First-principles data

Crystal; Space group; Case; experiment; Functional; Remark; Result
BaMn2O3; Immm; -; -; r²SCAN+U; -; heat of formation -2.31 eV/atom
ThTeF2; P4/nmm; (101) surface; -; r²SCAN+rVV10; -; "ionization potential (same functional as the slab calculation) 6.15 eV; electron affinity calculated with the slab's functional 4.12 eV"
FeSbS; P21/c; -; -; DFT-PBEsol; -; theoretical minimum direct energy gap 0.69 eV
TlTe (thallium monotelluride); Fm-3m; (3 1 1) face; -; DFT-PBE; -; work function 5.10 eV
CdI2-type platinum dioxide; -; -; PtO2 (phase not stated): formation enthalpy = -134 kJ/mol (298 K); r²SCAN+D4; -; heat of formation -0.59 eV/atom
Nd2MgTiO6; P21/c; -; -; hybrid DFT (HSE06); 4f levels left out; theoretical minimum direct energy gap 5.12 eV
Nb3Se2S4; P-6m2; (0001) face; -; DFT-PBE; -; γ_surf 0.01 J/m²
BeAl2O4 (beryllium aluminate); Fd-3m; (1 0 0) face; -; DFT (r2SCAN); -; γ_surf 2.19 J/m²
LaSnI; C2/m; -; -; r²SCAN+rVV10; -; magnetic moment 0.00 μB/atom
CaPtAlSi2; I4mm; (1 1 0) face; -; DFT (r2SCAN); -; work function 4.21 eV
KAgThCl6; P-3; -; -; r²SCAN+rVV10; -; magnetic moment 0.00 μB/atom
MgRh2Ge; I4/mmm; -; -; DFT (r2SCAN); -; heat of formation -0.63 eV/atom
Nb4PtSiSb2; I4/mcm; (1 0 1) face; -; DFT (r2SCAN); perhaps lowered by a distortion; γ_surf 1.20 J/m²
Be4SbTe2I; I-42m; -; -; hybrid DFT (HSE06); -; theoretical minimum direct energy gap 2.53 eV
Mg2Ag; I4/mmm; -; -; DFT (r2SCAN); -; heat of formation -0.15 eV/atom
LaCuO3; R-3c; -; -; DFT (r2SCAN); -; "largest atom-resolved magnetic moment 0.71 μB; μ0M 0.00 T; energy of the lowest non-ferromagnetic order relative to the ferromagnetic state -90 meV per magnetic atom"
Ni2GaBi2; P-3m1; (0001) face, no spin; -; DFT (r2SCAN); -; work function 3.93 eV
SrPd3; Pm-3m; -; -; DFT (r2SCAN); -; "theoretical density 9.08 g cm⁻³; decomposition energy ΔEd (compound minus competing phases) 169 meV per atom; E_coh 3.89 eV/atom; electronic density of states at the Fermi level N(EF) 0.66 per eV per atom"
CsCl-type LaZn; Pm-3m; (211) surface; -; DFT-PBE; -; work function 3.02 eV
Al-doped 4H-SiC (10^18.3 cm⁻³) grown at 1700 °C with an anion share of 1; -; -; -; r²SCAN; an upper limit; log₁₀(compensating charge density/cm⁻³) 12
Tl2AlTeI3; P21; -; -; G0W0 from r²SCAN; -; theoretical fundamental band gap from G₀W₀ 2.71 eV
Pt5Au; C2/m; -; -; r²SCAN+rVV10; -; cell volume per atom 15.4 Å³/atom
GaP, doped with 10^17 cm⁻³ Be, grown at 900 °C with anion share 0; -; -; -; HSE (33% exact exchange) defect calculations; -; acceptor level above the valence band maximum 0.0392 eV
Ca3Cu2Si2; Immm; -; -; DFT (r2SCAN); -; cell volume per atom 22.4 Å³/atom